Calculated properties

orthorhombic Hf₂ZrAl [Pmm2, orthorhombic]
functional: DFT (LDA)
remark: doubtful: it includes the strain energy of another functional's geometry
formation energy referenced to the P-6m2 phases of HfZr and HfAl: -58.02 meV/atom